Relaxed structures from a DFT study of the aqueous cleavage of the Si-Ge bond of SiH2(GeH3)-GeH3 (a cluster model of SiGe) by HF2⁻; 4 further explicit waters

They can include metastable forms and fragments. Learned potentials proposed many of the starting structures.

The reactants' complex (2 F, 2 Ge, 17 H, 4 O and 1 Si atoms, charge -1, singlet), relaxed in B3LYP-D4 in a continuum of water:
26
pbc="F F F"
Ge 2.628 1.418 -0.79
Si 1.524 -0.648 -0.308
Ge 0.471 -1.502 -2.275
F -1.009 0.461 3.19
F -2.098 -1.198 2.043
O -1.235 2.058 -0.794
O -2.665 -0.333 -0.487
O -0.85 -3.399 1.12
O -0.118 2.509 1.681
H 3.959 1.17 -1.53
H 1.747 2.311 -1.689
H 2.935 2.204 0.503
H 0.52 -0.437 0.761
H 2.522 -1.635 0.186
H -0.418 -2.727 -1.97
H 1.543 -1.941 -3.297
H -0.404 -0.423 -2.941
H -2.139 0.489 -0.604
H -0.785 2.23 0.07
H -0.516 2.011 -1.443
H -2.461 -0.634 0.424
H -1.519 -0.331 2.648
H -0.789 -3.269 0.162
H -1.288 -2.581 1.452
H 0.849 2.447 1.647
H -0.404 1.75 2.241

The products' complex (2 F, 2 Ge, 17 H, 4 O and 1 Si atoms, charge -1, singlet), relaxed in B3LYP-D4 in a continuum of water:
26
pbc="F F F"
Ge 1.62 1.712 -1.933
Si 0.207 -0.226 -1.947
Ge -1.433 -2.943 1.173
F -1.156 0.799 -2.515
F 1.559 -1.279 -1.378
O -1.534 1.165 1.796
O -2.418 2.313 -0.597
O 2.143 -1.065 1.226
O 1.197 1.425 1.9
H 1.096 2.796 -0.954
H 1.671 2.404 -3.32
H 3.089 1.438 -1.525
H 0.088 -1.062 -3.169
H -0.569 -0.582 -0.734
H -1.927 -4.103 2.057
H -2.632 -2.296 0.46
H -0.436 -3.479 0.133
H -0.738 -1.893 2.059
H -2.102 1.907 0.242
H -0.547 1.25 1.836
H -1.982 1.789 -1.3
H -1.69 0.21 1.731
H 1.533 -1.673 1.673
H 1.947 -1.183 0.267
H 1.57 0.546 1.634
H 1.445 2.029 1.183

An intermediate (2 F, 2 Ge, 17 H, 4 O and 1 Si atoms, charge -1, singlet), relaxed in B3LYP-D4 in a continuum of water:
26
pbc="F F F"
Ge 2.431 0.207 -0.801
Si 0.962 1.413 0.657
Ge 1.653 -0.028 2.631
F 0.359 2.447 -0.763
F -3.377 0.973 -1.046
O -1.349 1.123 -2.259
O -2.886 -0.611 1.102
O -0.773 -2.185 0.307
O -0.504 -1.408 -2.289
H 2.32 -1.323 -0.594
H 3.902 0.569 -0.472
H 2.244 0.467 -2.319
H -0.446 0.995 0.885
H 1.466 2.651 1.309
H 1.219 -1.536 2.506
H 3.172 -0.178 2.996
H 1.028 0.358 4.02
H -0.695 1.65 -1.728
H -2.455 1.054 -1.597
H -0.983 0.192 -2.299
H -3.086 -0.016 0.344
H -2.55 -0.02 1.793
H -1.518 -1.618 0.629
H -0.026 -1.969 0.889
H 0.421 -1.499 -2.561
H -0.528 -1.707 -1.342

An intermediate (2 F, 2 Ge, 17 H, 4 O and 1 Si atoms, charge -1, singlet), relaxed in B3LYP-D4 in a continuum of water:
26
pbc="F F F"
Ge 1.873 1.457 -0.467
Si 0.201 1.67 1.223
Ge 1.742 -1.303 2.406
F -0.917 2.722 0.543
F 0.371 -2.139 -2.165
O -0.375 -2.542 0.054
O -2.476 1.035 -1.254
O -2.684 -1.201 0.303
O -0.584 0.235 -3.076
H 2.102 -0.014 -0.853
H 3.207 2.037 0.046
H 1.472 2.239 -1.74
H -0.648 0.5 1.508
H 0.616 2.411 2.435
H 1.363 -1.129 3.953
H 3.323 -1.235 2.656
H 1.643 0.299 2.122
H -1.216 -2.02 0.2
H 0.055 -2.309 -1.164
H 0.279 -2.227 0.739
H -1.783 0.783 -1.914
H -2.077 1.752 -0.732
H -2.819 -0.905 1.216
H -2.622 -0.366 -0.23
H -0.202 -0.613 -2.755
H 0.155 0.863 -3.054

An intermediate (2 F, 2 Ge, 17 H, 4 O and 1 Si atoms, charge -1, singlet), relaxed in B3LYP-D4 in a continuum of water:
26
pbc="F F F"
Ge 1.328 1.817 -1.863
Si 0.019 -0.171 -2.152
Ge -1.343 -2.391 1.787
F -1.461 0.874 -2.304
F 1.467 -1.221 -1.996
O -0.98 0.789 1.929
O -2.266 1.917 0
O 2.155 -1.51 0.599
O 1.568 0.875 1.732
H 0.697 2.792 -0.838
H 1.439 2.62 -3.185
H 2.781 1.562 -1.388
H -0.227 -0.697 -3.518
H -0.6 -0.847 -0.986
H -1.753 -3.379 2.969
H -2.176 -3.132 0.651
H 0.041 -3.128 1.457
H -1.174 -0.243 1.901
H -3.214 1.739 0.102
H 0.04 0.884 1.805
H -2.019 1.54 -0.881
H -1.471 1.223 1.138
H 1.445 -2.082 0.948
H 1.958 -1.443 -0.363
H 1.829 0.025 1.282
H 1.915 1.587 1.173
